Simulation summary

compound; system; method; mean distance from P to 2 Si neighbours (for the defect's P) [Å]
alpha-quartz SiO₂; substitutional phosphorus impurity at the oxygen site (PO), C1-symmetric defect with net charge 0; HSE06 at r²SCAN's lattice; 2.161